Relaxed structures from a DFT study of CCHCHCHCCHCHC adsorbed on Pt(111)

They can include metastable forms and reference structures, such as a clean host or a free molecule. Learned potentials proposed many of the starting structures, and made any amorphous part.

A slab (C8H5Pt76), relaxed in rev-vdW-DF2 with the first 38 atoms held:
89
Lattice="12.1874 0 0 -6.0937 10.5546 0 0 0 22.5" pbc="T T F"
Pt 0 0 6
Pt 4.811 0.555 6
Pt 9.622 1.111 6
Pt 2.245 1.667 6
Pt 7.056 2.222 6
Pt -0.321 2.777 6
Pt 4.49 3.333 6
Pt 9.301 3.889 6
Pt 1.924 4.444 6
Pt 6.735 5 6
Pt -0.641 5.555 6
Pt 4.169 6.111 6
Pt -3.207 6.666 6
Pt 1.604 7.222 6
Pt 6.414 7.777 6
Pt -0.962 8.333 6
Pt 3.849 8.888 6
Pt -3.528 9.444 6
Pt 1.283 9.999 6
Pt 3.207 0.37 8.283
Pt 8.018 0.926 8.283
Pt 0.641 1.481 8.283
Pt 5.452 2.037 8.283
Pt 10.263 2.592 8.283
Pt 2.886 3.148 8.283
Pt 7.697 3.703 8.283
Pt 0.321 4.259 8.283
Pt 5.132 4.814 8.283
Pt -2.245 5.37 8.283
Pt 2.566 5.925 8.283
Pt 7.377 6.481 8.283
Pt 0 7.036 8.283
Pt 4.811 7.592 8.283
Pt -2.566 8.147 8.283
Pt 2.245 8.703 8.283
Pt -5.132 9.258 8.283
Pt -0.321 9.814 8.283
Pt 4.49 10.369 8.283
Pt 6.42 0.762 10.543
Pt 11.237 1.297 10.521
Pt 8.663 2.42 10.546
Pt -1.625 6.849 10.522
Pt 3.222 7.384 10.549
Pt -4.173 7.967 10.528
Pt 0.636 8.52 10.511
Pt 5.466 9.072 10.531
Pt -1.923 9.647 10.527
Pt 2.889 10.183 10.524
Pt 1.631 0.225 10.569
Pt 3.862 1.893 10.623
Pt 1.297 2.963 10.565
Pt 6.073 3.513 10.607
Pt -1.319 4.076 10.564
Pt 3.533 4.621 10.586
Pt 8.289 5.164 10.603
Pt 0.955 5.716 10.557
Pt 5.774 6.269 10.594
Pt 4.847 0.483 12.837
Pt 9.688 1.06 12.819
Pt -0.331 2.76 12.812
Pt -0.712 5.615 12.842
Pt -3.222 6.698 12.821
Pt 1.554 7.297 12.815
Pt 6.421 7.816 12.829
Pt -0.974 8.333 12.823
Pt 3.85 8.921 12.829
Pt -3.528 9.427 12.83
Pt 1.3 9.972 12.831
Pt -6.088 10.546 12.837
Pt 7.135 2.085 12.867
Pt 1.787 4.571 12.872
Pt 4.102 6.225 12.9
Pt 2.214 1.56 12.989
Pt 9.417 3.888 12.982
Pt 6.708 5.049 13.039
Pt 4.601 3.278 13.053
C 2.857 3.114 13.986
C 7.8 3.618 14.034
C 5.394 4.511 14.599
C 4.406 5.56 14.945
C 2.355 4.037 14.958
C 3.054 5.239 15.284
C 7.367 3.354 15.378
H 1.45 3.795 15.523
H 4.816 6.421 15.49
C 6.114 3.827 15.66
H 2.499 5.984 15.862
H 7.982 2.777 16.071
H 5.637 3.696 16.637

A slab (C8H5Pt76), relaxed in rev-vdW-DF2 with the first 38 atoms held:
89
Lattice="12.1874 0 0 -6.0937 10.5546 0 0 0 22.5" pbc="T T F"
Pt 0 0 6
Pt 4.811 0.555 6
Pt 9.622 1.111 6
Pt 2.245 1.667 6
Pt 7.056 2.222 6
Pt -0.321 2.777 6
Pt 4.49 3.333 6
Pt 9.301 3.889 6
Pt 1.924 4.444 6
Pt 6.735 5 6
Pt -0.641 5.555 6
Pt 4.169 6.111 6
Pt -3.207 6.666 6
Pt 1.604 7.222 6
Pt 6.414 7.777 6
Pt -0.962 8.333 6
Pt 3.849 8.888 6
Pt -3.528 9.444 6
Pt 1.283 9.999 6
Pt 3.207 0.37 8.283
Pt 8.018 0.926 8.283
Pt 0.641 1.481 8.283
Pt 5.452 2.037 8.283
Pt 10.263 2.592 8.283
Pt 2.886 3.148 8.283
Pt 7.697 3.703 8.283
Pt 0.321 4.259 8.283
Pt 5.132 4.814 8.283
Pt -2.245 5.37 8.283
Pt 2.566 5.925 8.283
Pt 7.377 6.481 8.283
Pt 0 7.036 8.283
Pt 4.811 7.592 8.283
Pt -2.566 8.147 8.283
Pt 2.245 8.703 8.283
Pt -5.132 9.258 8.283
Pt -0.321 9.814 8.283
Pt 4.49 10.369 8.283
Pt 6.409 0.742 10.525
Pt 3.839 1.857 10.521
Pt 6.086 3.529 10.532
Pt 5.769 6.283 10.529
Pt 3.188 7.392 10.525
Pt 0.618 8.503 10.543
Pt 5.463 9.048 10.521
Pt -1.939 9.62 10.546
Pt 2.885 10.174 10.512
Pt 1.618 0.146 10.565
Pt 11.248 1.292 10.557
Pt 8.671 2.425 10.55
Pt 1.275 2.965 10.564
Pt -1.277 4.074 10.586
Pt 3.478 4.63 10.568
Pt 8.364 5.192 10.596
Pt 0.918 5.722 10.623
Pt -1.592 6.831 10.607
Pt -4.13 7.923 10.6
Pt 4.819 0.641 12.821
Pt 9.583 1.026 12.815
Pt 2.268 1.668 12.817
Pt 7.027 2.209 12.825
Pt 4.498 3.347 12.836
Pt 6.707 4.987 12.834
Pt 4.184 6.116 12.831
Pt 1.648 7.285 12.837
Pt 6.397 7.742 12.823
Pt 3.856 8.868 12.82
Pt 1.297 10.025 12.822
Pt 6.075 10.456 12.84
Pt -0.36 2.589 12.871
Pt 9.243 3.768 12.906
Pt -0.883 8.467 12.866
Pt 2.031 4.466 12.988
Pt -3.233 6.623 13.037
Pt -3.587 9.545 12.979
Pt -0.651 5.675 13.053
C 0.361 4.246 13.985
C -2.54 8.286 14.033
C -2.116 5.753 14.601
C 9.657 4.374 14.949
C -0.189 3.351 14.957
C -1.581 3.358 15.281
C -2.099 8.041 15.378
H 0.471 2.69 15.525
H 8.706 4.3 15.494
C -1.887 6.718 15.662
H 10.236 2.504 15.856
H -1.909 8.861 16.072
H -1.541 6.371 16.641

A slab (C8H5Pt76), relaxed in rev-vdW-DF2 with the first 38 atoms held:
89
Lattice="12.1874 0 0 -6.0937 10.5546 0 0 0 22.5" pbc="T T F"
Pt 0 0 6
Pt 4.811 0.555 6
Pt 9.622 1.111 6
Pt 2.245 1.667 6
Pt 7.056 2.222 6
Pt -0.321 2.777 6
Pt 4.49 3.333 6
Pt 9.301 3.889 6
Pt 1.924 4.444 6
Pt 6.735 5 6
Pt -0.641 5.555 6
Pt 4.169 6.111 6
Pt -3.207 6.666 6
Pt 1.604 7.222 6
Pt 6.414 7.777 6
Pt -0.962 8.333 6
Pt 3.849 8.888 6
Pt -3.528 9.444 6
Pt 1.283 9.999 6
Pt 3.207 0.37 8.283
Pt 8.018 0.926 8.283
Pt 0.641 1.481 8.283
Pt 5.452 2.037 8.283
Pt 10.263 2.592 8.283
Pt 2.886 3.148 8.283
Pt 7.697 3.703 8.283
Pt 0.321 4.259 8.283
Pt 5.132 4.814 8.283
Pt -2.245 5.37 8.283
Pt 2.566 5.925 8.283
Pt 7.377 6.481 8.283
Pt 0 7.036 8.283
Pt 4.811 7.592 8.283
Pt -2.566 8.147 8.283
Pt 2.245 8.703 8.283
Pt -5.132 9.258 8.283
Pt -0.321 9.814 8.283
Pt 4.49 10.369 8.283
Pt 1.595 0.184 10.526
Pt 6.414 0.743 10.537
Pt 11.202 1.312 10.518
Pt 1.265 2.96 10.533
Pt 0.949 5.714 10.531
Pt 0.644 8.485 10.509
Pt 5.446 9.069 10.546
Pt -1.93 9.612 10.511
Pt 2.878 10.182 10.516
Pt 3.864 1.883 10.6
Pt 8.638 2.434 10.564
Pt 6.092 3.549 10.608
Pt -1.347 4.075 10.586
Pt 3.549 4.608 10.601
Pt 8.301 5.181 10.626
Pt 5.781 6.287 10.579
Pt -1.636 6.823 10.563
Pt 3.228 7.365 10.568
Pt -4.172 7.936 10.562
Pt 12.123 0.107 12.834
Pt 4.757 0.415 12.819
Pt 9.601 1.095 12.816
Pt 2.164 1.63 12.84
Pt 6.976 2.008 12.811
Pt -0.33 2.798 12.846
Pt 1.907 4.417 12.834
Pt 1.608 7.187 12.844
Pt -0.897 8.306 12.823
Pt 3.773 8.94 12.845
Pt -3.55 9.474 12.8
Pt 1.272 9.897 12.817
Pt -0.585 5.534 12.85
Pt 4.108 6.163 12.933
Pt 6.307 8.008 12.855
Pt 4.408 3.146 13.02
Pt 9.376 3.868 13.043
Pt 6.717 5.11 13.005
Pt -3.017 6.734 12.971
C 7.499 6.739 13.944
C 7.649 3.619 13.978
C 5.3 5.363 14.497
C 6.914 2.754 14.845
C 4.695 4.11 14.947
C 6.711 7.249 15.036
C 5.464 2.912 15.07
C 5.576 6.478 15.354
H 7.435 2.061 15.514
H 3.759 4.164 15.516
H 4.998 2.092 15.624
H 7.06 8.074 15.659
H 4.956 6.684 16.232

A slab (C8H5Pt76), relaxed in rev-vdW-DF2 with the first 38 atoms held:
89
Lattice="12.1874 0 0 -6.0937 10.5546 0 0 0 22.5" pbc="T T F"
Pt 0 0 6
Pt 4.811 0.555 6
Pt 9.622 1.111 6
Pt 2.245 1.667 6
Pt 7.056 2.222 6
Pt -0.321 2.777 6
Pt 4.49 3.333 6
Pt 9.301 3.889 6
Pt 1.924 4.444 6
Pt 6.735 5 6
Pt -0.641 5.555 6
Pt 4.169 6.111 6
Pt -3.207 6.666 6
Pt 1.604 7.222 6
Pt 6.414 7.777 6
Pt -0.962 8.333 6
Pt 3.849 8.888 6
Pt -3.528 9.444 6
Pt 1.283 9.999 6
Pt 3.207 0.37 8.283
Pt 8.018 0.926 8.283
Pt 0.641 1.481 8.283
Pt 5.452 2.037 8.283
Pt 10.263 2.592 8.283
Pt 2.886 3.148 8.283
Pt 7.697 3.703 8.283
Pt 0.321 4.259 8.283
Pt 5.132 4.814 8.283
Pt -2.245 5.37 8.283
Pt 2.566 5.925 8.283
Pt 7.377 6.481 8.283
Pt 0 7.036 8.283
Pt 4.811 7.592 8.283
Pt -2.566 8.147 8.283
Pt 2.245 8.703 8.283
Pt -5.132 9.258 8.283
Pt -0.321 9.814 8.283
Pt 4.49 10.369 8.283
Pt 11.212 1.288 10.525
Pt 8.654 2.406 10.525
Pt -1.276 4.088 10.525
Pt 8.345 5.189 10.527
Pt 5.761 6.284 10.531
Pt -4.189 7.951 10.512
Pt 1.583 0.191 10.552
Pt 6.407 0.725 10.574
Pt 3.849 1.844 10.559
Pt 1.287 2.966 10.556
Pt 6.069 3.516 10.55
Pt 3.522 4.607 10.575
Pt 0.998 5.702 10.599
Pt -1.571 6.88 10.615
Pt 3.195 7.389 10.563
Pt 0.64 8.475 10.596
Pt 5.394 9.052 10.572
Pt -1.911 9.612 10.579
Pt 2.868 10.156 10.556
Pt 9.61 1.129 12.812
Pt 7.108 2.315 12.826
Pt -0.382 2.742 12.814
Pt 9.319 3.917 12.83
Pt 6.777 5.023 12.835
Pt 4.228 6.081 12.829
Pt -3.206 6.652 12.838
Pt 6.399 7.743 12.842
Pt -3.619 9.366 12.782
Pt 1.187 10.152 12.834
Pt 5.992 10.493 12.838
Pt 4.768 0.591 12.89
Pt 2.105 1.503 12.868
Pt -0.632 5.495 12.851
Pt 1.614 7.069 12.91
Pt 4.614 3.342 12.954
Pt 1.921 4.357 13.031
Pt 3.859 8.863 13.024
Pt -0.983 8.318 13.078
C 3.011 2.986 14.021
C 2.15 8.634 13.989
C 4.358 0.154 14.781
C 1.236 9.356 14.819
C 2.675 2.025 15.032
C -0.088 8.691 15.046
C -1.354 9.339 15.142
C 3.435 0.883 15.501
H -0.027 7.714 15.541
H 1.579 10.104 15.544
H 1.807 2.287 15.647
H -2.117 8.774 15.693
H 3.128 0.492 16.48
